Compound	Space group	System	Theory	Remark	Theoretical band gap [eV]
Sr2ZnPBi	P21/m	-	hybrid DFT (HSE06)	-	0.78
Ca2BiF (001) surface	P21/c	13.8 Å film	hybrid DFT (HSE06)	-	1.53
MnPtCuAl	F-43m	(110) surface, 6.4 Å film	hybrid DFT (HSE06)	-	0.00
Sc2RuGeSi (010) surface	C2/m	6.1 Å film	HISS	-	0.00
LaZrSi	P4/nmm	-	TPSS	-	0.00
BaIn2Te4	P4/nbm	(101) surface, 13.6 Å film	hybrid DFT (HSE06)	-	1.78
ordered In0.75Ga0.25Te0.75S0.25	Cm	-	HSE06+D3(BJ)	-	0.60
AuGa	-	(10-10) surface slab, about 10 Å thick, with In for the outermost Ga	vdW-DF-cx	-	0.00
Pt4Pd4Bi	I4/mmm	-	HISS	-	0.00
Au3Zn (11-20) surface	P-6m2	5.8 Å film	DFT (PBEsol)	-	0.00
Pt3PdS8	R-3m	2D sheet, 2 layers	r2SCAN+D3(BJ)	-	0.85
Sc3GeS2 (11-20) surface	P-3m1	5.6 Å film	DFT (LDA)	-	0.00
NaIO3 (100) surface	Pnma	6.4 Å film	hybrid DFT (HSE06)	-	5.16
Ba2Mn3As2O2 (100) surface	I4/mmm	3.9 Å film	hybrid DFT (HSE06)	not the ground state	0.00
Y4HfC4N	I4/m	-	GAM	-	0.00
Y3Ru2Zn	P4/mmm	-	DFT (PBEsol)	-	0.00
TlTaF6 (001) surface	Fm-3m	9.4 Å film	DFT (r2SCAN)	-	5.95
Sc2RuCo (110) surface	Fm-3m	4.4 Å film	HSE12s	-	0.00
BaMg2Bi2	I4/mmm	(101) surface, 8.8 Å film	mBEEF	-	0.92
ordered CdS0.5Se0.5 (100) surface	Pmmn	7.8 Å film	r2SCAN+D3(BJ)-ATM	-	0.54
TaRh6Pt5	Cmmm	-	hybrid DFT (HSE06)	-	0.00
Ti5Pd (110) surface	P4/mmm	6.1 Å film	hybrid DFT (HSE06)	-	0.00
chalcopyrite GaAlAs2	I-42d	(110) surface, 18.0 Å film	HISS+SOC	-	1.78
MnCoPtAl	F-43m	(110) surface, 4.2 Å film	DFT (r2SCAN)	-	0.00